Simulation summary

## (100)-oriented tetragonal CsRbOsO4 surface in I-4, d_slab = 16.6 Å
DFT (PBEsol) results
ionization potential: 4.47 eV

## (010)-oriented orthorhombic Ru5Pt2 surface in Immm, d_slab = 7.6 Å
DFT (r2SCAN) results
surface energy: 2.86 J/m²

## zinc blende SiGe in F-43m, sodium-for-silicon substitution (NaSi), on 1 of 27 sublattice sites
TASK results
remark: doubtful: the moment doesn't fit the electron count, so bands are partly filled on this k-mesh
net spin moment of the cell: 1.248 μB
largest spin moment on one atom: 0.137 μB

## (010)-oriented monoclinic Mg3S2Se surface in Cc, d_slab = 12.2 Å
DFT (PBEsol) results
surface energy: 0.56 J/m²

## Ir3Al4 in R-3m, neutral Al vacancy (11-fold site), 28-atom cell
DFT (r2SCAN) results
mean outward shift of the defect site's first shell of neighbours: -0.009 Å
largest shift of a host atom: 0.093 Å

## tetragonal HfZr12Zn3 in P4/mmm, neutral hafnium antisite on the zirconium site (HfZr) (site 1 of 5), 32 atoms/cell
DFT (r2SCAN) results
density of states within about 0.4 eV of the Fermi level: 0.966 states/eV per atom

## tetragonal Cr2B
DFT (LDA) results
density of states within about 0.4 eV of the Fermi level: 0.839 states/eV per atom

## rhombohedral ScZn2BiO6 in R3, copper-for-zinc substitution (CuZn) (site 2 of 2), on 1 of 8 sublattice sites
DFT (PBEsol) results
substitution energy: 2.38 eV

## tetragonal Cs2NiBrCl5 in I4mm
hybrid DFT (HSE06) results
calculated widest gap near the Fermi level: 1.577 eV
calculated gap between filled and empty levels: 1.577 eV

## Mo2CSi in P-6m2, (11-20) surface, 7.4 Å film
DFT (r2SCAN) results
work function: 4.19 eV

## TiIrAl2 in I-4m2, (100) surface, 11.7 Å film
DFT (r2SCAN) results
work function: 4.38 eV

## (001)-oriented monoclinic Ti3Nb2C4 surface in C2/m, d_slab = 13.1 Å
hybrid DFT (HSE06) results
calculated band gap: 0.00 eV